Calculated properties

When rhombohedral Cs<sub>3</sub>(B<sub>12</sub>H<sub>12</sub>)Br [R-3m] is calculated with DFT-r2SCAN, the rms displacement along one axis at 298 K (Cs) is 0.172 Å, the rms displacement along one axis at 298 K (B) is 0.139 Å, the rms displacement along one axis at 298 K (H) is 0.197 Å and the rms displacement along one axis at 298 K (Br) is 0.162 Å.
When trigonal K<sub>2</sub>Al<sub>2</sub>Sb<sub>2</sub>O<sub>7</sub> [P-3m1] is calculated with DFT-r2SCAN, the rms displacement along one axis at 298 K (K) is 0.136 Å, the rms displacement along one axis at 298 K (Al) is 0.096 Å, the rms displacement along one axis at 298 K (Sb) is 0.099 Å and the rms displacement along one axis at 298 K (O) is 0.130 Å.
We ran r2SCAN+rVV10 on tetragonal copper mercury gallium selenide CuHg<sub>2</sub>GaSe<sub>4</sub> [I-42m] and found that its rms displacement along one axis at 298 K (Cu) is 0.146 Å, its rms displacement along one axis at 298 K (Hg) is 0.174 Å, its rms displacement along one axis at 298 K (Ga) is 0.114 Å and its rms displacement along one axis at 298 K (Se) is 0.120 Å.
When rhombohedral scandium iridium oxide Sc<sub>6</sub>IrO<sub>12</sub> [R-3] is calculated with DFT-r2SCAN, the rms displacement along one axis at 298 K (Sc) is 0.070 Å, the rms displacement along one axis at 298 K (Ir) is 0.052 Å and the rms displacement along one axis at 298 K (O) is 0.080 Å.
When hexagonal Gd<sub>3</sub>WO<sub>6</sub>Cl<sub>3</sub> [P6<sub>3</sub>/m] is calculated with DFT-r2SCAN, the rms displacement along one axis at 298 K (Gd) is 0.077 Å, the rms displacement along one axis at 298 K (W) is 0.058 Å, the rms displacement along one axis at 298 K (O) is 0.081 Å and the rms displacement along one axis at 298 K (Cl) is 0.090 Å.
We ran DFT-r2SCAN on hexagonal scandium manganese silicide ScMnSi [P-62m] and found that its rms displacement along one axis at 298 K (Sc) is 0.075 Å, its rms displacement along one axis at 298 K (Mn) is 0.075 Å and its rms displacement along one axis at 298 K (Si) is 0.076 Å.
We ran r2SCAN+U on triclinic ZnVSiO<sub>5</sub> [P-1] and found that its rms displacement along one axis at 298 K (Zn) is 0.097 Å, its rms displacement along one axis at 298 K (V) is 0.065 Å, its rms displacement along one axis at 298 K (Si) is 0.062 Å and its rms displacement along one axis at 298 K (O) is 0.080 Å.
When tetragonal MoB (molybdenum monoboride) [I4<sub>1</sub>/amd] is calculated with DFT-r2SCAN, the rms displacement along one axis at 298 K (Mo) is 0.046 Å and the rms displacement along one axis at 298 K (B) is 0.062 Å.
When rhombohedral RbLaSeS [R3m] is calculated with r2SCAN+rVV10, the rms displacement along one axis at 298 K (Rb) is 0.131 Å, the rms displacement along one axis at 298 K (La) is 0.094 Å, the rms displacement along one axis at 298 K (Se) is 0.103 Å and the rms displacement along one axis at 298 K (S) is 0.104 Å.
When orthorhombic CaZn<sub>2</sub>Si<sub>2</sub>O<sub>7</sub>·H<sub>2</sub>O [Aea2] is calculated with DFT-r2SCAN, the rms displacement along one axis at 298 K (Ca) is 0.090 Å, the rms displacement along one axis at 298 K (Zn) is 0.085 Å, the rms displacement along one axis at 298 K (H) is 0.168 Å, the rms displacement along one axis at 298 K (Si) is 0.072 Å and the rms displacement along one axis at 298 K (O) is 0.098 Å.
We ran r2SCAN+U on tetragonal barium gallium molybdenum oxide Ba<sub>2</sub>GaMoO<sub>6</sub> [I4/mmm] and found that its rms displacement along one axis at 298 K (Ba) is 0.070 Å, its rms displacement along one axis at 298 K (Ga) is 0.065 Å, its rms displacement along one axis at 298 K (Mo) is 0.053 Å and its rms displacement along one axis at 298 K (O) is 0.079 Å.
When rhombohedral CuAlP<sub>2</sub>S<sub>6</sub> [R3] is calculated with r2SCAN+rVV10, the rms displacement along one axis at 298 K (Cu) is 0.142 Å, the rms displacement along one axis at 298 K (Al) is 0.110 Å, the rms displacement along one axis at 298 K (P) is 0.098 Å and the rms displacement along one axis at 298 K (S) is 0.110 Å.